formula & case & theory & average manganese–oxygen bond length [Å] & average iron–oxygen bond length [Å] & shortest O···H contact between neighbouring molecules [Å] & shortest intermolecular hydrogen–hydrogen contact distance [Å] & shortest F···H contact between neighbouring molecules [Å] & shortest Fe···C contact between neighbouring molecules [Å] \\
\hline
solid FeMn(acac)3(hfac)2 & ordered model of a disordered molecular solid, P-1 symmetry, primitive-cell Z = 2 & rev-vdW-DF2 & 2.142 & 2.025 & 2.43 & 2.16 & 2.43 & 4.05 \\